Within SevenNet-l3i5 (machine-learned potential), Ti₂NbVGe₈ (space group C222) is found to have an average volume per atom of 15.9 A^3/atom.
Within GGA-PBEsol, Cd₂Sn₄S₃Se₃ (space group P2/m) is found to have an average volume per atom of 23.7 A^3/atom.
Within GGA-PBEsol, Ta₂NbGe₆ (space group C222) is found to have an average volume per atom of 15.8 A^3/atom.
CaMgF₄ (space group P4/mmm) was studied in PET-MAD-S 1.6 (machine-learned potential), where its average volume per atom equals 11.7 A^3/atom.